DFT results

Q: What does r²SCAN give for beta-KBH₄?
A: The enthalpy of formation is -0.46 eV/atom.
Measurements on KBH4 (Fm-3m) find a formation enthalpy of -229 kJ/mol.